DFT results

monoclinic silver carbonate by DFT (r2SCAN) => position of the strongest infrared absorption band 1408 cm-1, I_IR of the strongest band 1694 km/mol, total IR intensity 3494 km/mol, wavenumber of the highest-lying longitudinal polar phonon 1497 cm-1
angelellite (Fe4O3(AsO4)2) by r2SCAN+U (remark: without LO-TO splitting) => highest-frequency Γ mode without LO–TO splitting 867 cm-1
ZnMnGeO4 (space group Pnma) by r2SCAN+U => RMS atomic displacement (Ge, a axis, 298 K) 0.077 Å, rms displacement u_rms of Ge along [010] at T = 298 K 0.075 Å, u_rms of Ge along c at 298 K 0.060 Å, RMS atomic displacement (O, a axis, 298 K) 0.092 Å, rms displacement u_rms of O along [010] at T = 298 K 0.089 Å, u_rms of O along c at 298 K 0.078 Å
Cd3ZnO4 (space group P-43m), n-type conduction by r2SCAN + SOC (remark: The undoped crystal's own electrons and holes change the coefficient by 10 μV/K or more up to 10¹⁸ per cm³ at 600 K and up to 10¹⁹ at 900 K, and the second set's often at heavier doping and lower temperature too. Those values hang on the gap, and on giving electrons and holes the same relaxation time. r2SCAN usually makes a gap too narrow. HSE06 gives these bands a gap of 1.21 eV) => maximum PF/τ at 300 K 0.85 ×10¹⁰ W/(m K² s), maximum PF/τ at 600 K 2.7 ×10¹⁰ W/(m K² s), maximum PF/τ at 900 K 5.8 ×10¹⁰ W/(m K² s)